Calculated properties

r²SCAN+rVV10 gives C12H19NNiSi (space group P-1) an electron mass (along b) of 4.3 m_e and an electron mass (at 11° from [101]) of 30 m_e.
r2SCAN predicts that Ac2CdZrO6 (space group P21/c) has a distance to the next valence band of 0.00 eV.
r²SCAN+rVV10 predicts that Rb2KPaCl8 (space group P2/m, No. 10) has an electrons per atom (filled shells, Rb 4p) of 6.0, a band centre from the valence band top (filled shells, Rb 4p) of -9.68 eV, an electrons per atom (filled shells, K 3p) of 6.0, a band centre from the valence band top (filled shells, K 3p) of -12.37 eV, an electrons per atom (filled shells, Pa 6d) of 2.5 and an electrons per atom (filled shells, Pa 5f) of 1.6.
r²SCAN+rVV10 predicts that C12H10Li2O6 (space group C2/c, No. 15) has a hole mass (along c) of 1.8 m_e and a hole mass (along b) of 2.0 m_e.
r2SCAN gives Hf6AlP2 (space group P-62m, No. 189) an electrons per atom (filled shells, Hf 5d) of 3.1, a band centre from the Fermi level (filled shells, Hf 5d) of -2.01 eV, an electrons per atom (filled shells, Al 3p) of 2.4, a band centre from the Fermi level (filled shells, Al 3p) of -2.43 eV, an electrons per atom (filled shells, P 3p) of 3.7 and a band centre from the Fermi level (filled shells, P 3p) of -4.26 eV.
r²SCAN+U+rVV10 shifted to the HSE06 gap gives Ni(NH2SO3)2·4H2O (space group P-1) a refractive index at long wavelengths of 1.57, an electronic permittivity of 2.47, a refractive index at 589 nm of 1.58, a birefringence at long wavelengths of 0.045, a birefringence at 589 nm of 0.045 and a Abbe number of 74.
r2SCAN predicts that Y2TaPd9 (space group P4/mmm, No. 123) has an elastic constant (C11) of 245 GPa, an elastic constant (C12) of 119 GPa, an elastic constant (C13) of 118 GPa, an elastic constant (C33) of 236 GPa, an elastic constant (C44) of 86.4 GPa and an elastic constant (C66) of 93.3 GPa.
r2SCAN gives La15In4Sn (space group P4/mmm) a log moment slope with log volume of 14.8 and a hydrostatic bulk modulus of 37.0 GPa.
r2SCAN gives Nb3GaCN (space group P-3m1, No. 164) a field gradient Vzz (N) of -0.14 ×10²¹ V/m², a field gradient's asymmetry (N) of 0.00, a quadrupole coupling size (N) of 0.069 MHz and a highest NQR line (N) of 0.052 MHz.
r2SCAN predicts that Y3Rh4B4C3 (space group I4/mmm) has an elastic constant (C11) of 277 GPa, an elastic constant (C12) of 154 GPa, an elastic constant (C13) of 137 GPa, an elastic constant (C33) of 321 GPa, an elastic constant (C44) of 46.0 GPa and an elastic constant (C66) of 141 GPa.
r2SCAN predicts that Ca2InTaO6 (space group C2/m) has a distance to the next valence band of 0.03 eV.
r2SCAN gives TlBiHgF6 (space group P-31c, No. 163) a mean Bader basin volume (Tl) of 32.6 Å³, a mean Bader basin volume (Bi) of 18.4 Å³, a mean Bader basin volume (Hg) of 19.5 Å³ and a mean Bader basin volume (F) of 17.9 Å³.